zirconium diselenide (ZrSe2) (space group R-3m, #166)
functional: r²SCAN+rVV10
bulk/shear modulus ratio: 1.96
longitudinal speed of sound: 3.24 km s⁻¹
shear wave velocity: 1.79 km s⁻¹
average speed of sound: 1.99 km s⁻¹
Debye temperature: 199 K
minimal lattice thermal conductivity (k_min): 0.43 W/(m K)